{"formula": "tetragonal Y3PN5", "sg": "I4/mcm", "xc": "r2SCAN", "width of hyperbolic range [eV]": 0.00, "mean interband ε2 from 800 to 2500 nm": 4.7}